- PtGeS [P213], temperature: 300: Boltzmann equation in PBEsol average lattice thermal conductivity at 300 K (PBEsol) 27.2 W/m-K
- Na4P2S6 (sodium hexathiohypodiphosphate) [C2/m, #12], temperature: 300: Boltzmann equation in PBEsol average lattice thermal conductivity at 300 K (PBEsol) 1.07 W/m-K
- delafossite copper(I) gallium oxide, temperature: 300: Boltzmann equation in PBEsol average lattice thermal conductivity at 300 K (PBEsol) 26.8 W/m-K
- KZnP [P6_3/mmc, #194]: Boltzmann equation in PBEsol average lattice thermal conductivity at 300 K (PBEsol) 5.42 W/m-K